Computed values

Formula & Case & Method & Remark & Result \\
\hline
silicon (100)-(2×1) with a single hydrogen on each dimer atom & etch step (*O)2(*SiH)SiF + HF(g) → (*O)2SiF2 + *SiH2 (HF breaking the Si-Si dimer bond; O inserted in two of its back bonds), cell area 1.18 nm² & transition-state theory on r²SCAN+rVV10 & this method missed its lab check on barriers & log10 of the reaction rate per free site (s⁻¹) from the gas at 1 Torr and 25 °C -16.7; log10 of the reaction rate per free site (s⁻¹) from the gas at 1 Torr and 250 °C -8.3; log10 of the reaction rate per free site (s⁻¹) from the gas at 1 Torr and 600 °C -3.7; log10 of the rate coefficient in s⁻¹ for crossing the activation barrier from the adsorbed state, 25 °C -11.8; log10 of the rate coefficient in s⁻¹ for crossing the activation barrier from the adsorbed state, 250 °C -1.6; log10 of the rate coefficient in s⁻¹ for crossing the activation barrier from the adsorbed state, 600 °C 3.8 \\
hydroxylated α-quartz SiO$_2$(0001) (9.7 geminal silanols/nm²) & etch step (*O)SiF3 + Cl2(g) → *OCl + SiClF3(g) (Cl2 breaking the last Si-O back bond; once the site has reacted with 1 HF), in-plane cell area of 1.44 nm² & transition-state theory on HSE06-D3(BJ)//r²SCAN+rVV10 with a CCSD(T) cluster correction & r2SCAN+rVV10 missed its lab check on barriers; a lower path may exist & log10 of the reaction rate per free site in s⁻¹ from the gas phase at 1 Torr and 25 °C -56.3; log10 of the reaction rate per free site in s⁻¹ from the gas phase at 1 Torr and 250 °C -31.4; log10 of the reaction rate per free site in s⁻¹ from the gas phase at 1 Torr and 600 °C -18.0; log₁₀[k(25 °C)/s⁻¹] for reaction from the adsorbed complex -49.4; log₁₀[k(250 °C)/s⁻¹] for reaction from the adsorbed complex -23.5 \\